DFT results

Crystal  Symmetry  Case  Functional  Remark  Result
trigonal As4 Ge1 Te7  #164  Cu$_{\mathrm{As}}$  a hydrogen-like model (on r2SCAN+rVV10's band mass)  a hydrogen-like estimate  defect's acceptor level, above the valence-band top 0.00 eV; defect's deepest level, from the nearer band edge 0.00 eV
Pr3P2  C2/m  (10-1) surface  r2SCAN+D4  -  surface energy 0.79 J/m2
Pb15SnTe16  Im-3m  -  HSEsol  -  theoretical band gap 0.78 eV
LiZnBO3  Cc  -  derived from HSE06, and from the study of self-trapping (r2SCAN, with the carrier's self-interaction removed), with any spin-orbit correction  -  theoretical band gap, with any spin-orbit shift, less the depth of the self-trapped hole's level 3.83 eV